Ag2GaAsSe4 in I-4 by AM05 => E_onset (α = 10 μm⁻¹) 1.272 eV, reflectivity R(λ = 589 nm) 40.89 %, real refractive index (589 nm) 3.493, extinction coefficient k at 589 nm 1.857, real refractive index (193 nm) 1.735, extinction coefficient k at 193 nm 1.970
Hf₂MnFe₃ in R-3m by mBEEF => average DOS within approximately ±0.2 eV of the Fermi level 0.473 states/eV per atom, spin polarization near the Fermi level 18.21 %, maximum local spin moment 2.857 μB
Sr₃CaSe₄ in Pm-3m, +3.38% shear strain between [110] and [001] by CHGNet 0.3.0 (machine-learned potential) => strain energy per atom 0.961 meV/atom, τ 0.302 GPa
Ru₄Co₃ in I4/mmm by r²SCAN => volume 12.6 A^3/atom
MoRu₃NiSi₇ in Pmm2 by GGA-PBEsol => formation enthalpy -0.31 eV/atom
SeO₂ in P1 by r2SCANh => calculated lowest direct bandgap 4.595 eV
Ti₅CrN₆ in C2/m by SevenNet-0 (machine-learned potential) (remark: not the ground state) => K0 255 GPa
Ti2Mo8AlNi in P-1, at 9 GPa by r²SCAN => lattice parameter a 4.987 Å, length of lattice vector b 6.290 Å, c 6.747 Å, ρ_calc 8.970 g cm⁻³, average distance from each atom to its closest neighbor 2.599 Å, minimum first-shell coordination distance d_min of Al 2.683 Å
TiCuAgF₈ in P3m1, at 8 GPa by BEEF-vdW => spin polarization near the Fermi level -20.43 %
Hf₂CrZn in P4/mmm by GGA-PBEsol => K0 135 GPa
Ba₂CdIn₇ in P-4m2 by r²SCAN => ρ_calc 6.619 g cm⁻³, average distance from each atom to its closest neighbor 3.074 Å, lattice parameter a 4.951 Å, c 12.19 Å, Cd-site bond length averaged over the 4 nearest neighbours 2.953 Å
CrPdAu₆ in C2/m by GGA-PBEsol => volume 16.3 A^3/atom
Cd4Hg2SeSTe4 in C222 by PET-OMat-S+D3(BJ) (machine-learned potential) => volume 32.1 A^3/atom
SnGeSi₄N₈ in Pm by mBJ (remark: doubtful) => reciprocal of the direction-averaged inverse hole effective mass 1.742 m_0
Rb₂Na₂AuBr₂Cl in P2/m by r²SCAN (remark: doubtful) => reciprocal of the direction-averaged inverse hole effective mass 1.101 m_0
SrTaBiO₆ in P312 by HSE => ρ_calc 6.911 g cm⁻³, average distance from each atom to its closest neighbor 2.072 Å, lattice parameter a 5.461 Å, c 5.335 Å, Bi-site bond length averaged over the 6 nearest neighbours 2.090 Å
GaSb, -0.8% biaxial strain in the (001) plane by GGA-PBEsol => volume 28.2 A^3/atom
AuIn2 in Pnma, -1% biaxial strain in the (010) plane by PET-MAD-S 1.6 (machine-learned potential) => strain energy per atom 1.033 meV/atom, average in-plane stress (tensile positive) -0.745 GPa
Nb2CoAl4 in Cm by MS-PBEl (remark: doubtful: it includes the strain energy of another functional's geometry) => formation enthalpy -0.27 eV/atom
Sc₄ZnAuAg₆ in I4mm by GGA-PBEsol => formation enthalpy -0.41 eV/atom
C₆H₁₂O₂ in P-1 by LDA => calculated E_gap 5.10 eV
AlB2-type MoB₂, +1.5% biaxial strain in the (11-20) plane by HSE => calculated E_gap 0.00 eV; vs experiment: unstrained MoB2 (hexagonal, P6/mmm): band gap 0 eV (metallic, no gap)
MoAs₂ in Cmc2₁, +2% biaxial strain in the (001) plane, other dimensions held by AM05 => average DOS within approximately ±0.2 eV of the Fermi level 0.225 states/eV per atom
PdGa in Pm-3m by r²SCAN => elastic stiffness constant C44 44.53 GPa, VRH Poisson's ratio 0.411, longitudinal wave velocity of the polycrystalline aggregate 4.380 km/s, transverse elastic wave velocity in the polycrystal 1.704 km/s, Debye temperature from elastic wave velocities 235.4 K